According to PET-OMat-S (machine-learned potential), Nb2Pd2SiGe (space group Pmn21) has a volume of 15.7 Å³/atom.
According to HISS, AuRhAg₂ (space group Cmmm) (remark: doubtful) has a volume of 16.9 Å³/atom.
At the DFT-r2SCAN level, CuCoHf₂Ge₂ (space group P3m1) shows a volume of 15.6 Å³/atom.
At the DFT-HSE06 level, ZrRb₂BrCl₅ (space group I4mm) shows a volume of 31.9 Å³/atom.
At the DFT-PBEsol level, Sn₂Ir₂Ba (space group I4/mmm) shows a volume of 23.3 Å³/atom.
At the DFT-HSE06 level, CdZn₄Mg₃S₂Se₂Te₄ (space group P1) shows a volume of 27.0 Å³/atom.
At the DFT-PBEsol level, MoNa₄N₂O₂ (space group P-1) shows a volume of 15.0 Å³/atom.
At the MEAM (force field) level, Cu₇Pt₃ (space group C2/m) shows a volume of 12.9 Å³/atom.
According to r²SCAN+D3(BJ), GaAl₅In₂Te₃SeS₄ (space group Cm) has a volume of 26.4 Å³/atom.
According to DFT-HSE06, Ga₂Rh₃Mn (space group P2/m) has a volume of 13.7 Å³/atom.
According to DFT-PBEsol, NiRhLaSi₂ (space group P4/nmm) has a volume of 16.4 Å³/atom.
According to DFT-PBEsol, Pd₃Co₄ (space group Immm) has a volume of 12.4 Å³/atom.
At the DFT-PBEsol level, Pd₂Sc₃ (space group P4/mmm) shows a volume of 18.7 Å³/atom.
At the DFT-PBEsol level, Pd₂Ni₂PtZr (space group Imm2) shows a volume of 14.2 Å³/atom.
At the r²SCAN+D3(BJ) level, Hg₂ZnSe₃ (space group P1) shows a volume of 24.1 Å³/atom.
According to r²SCAN+D3(BJ), Cu3AlIn2Se6 (space group C2) has a volume of 22.6 Å³/atom.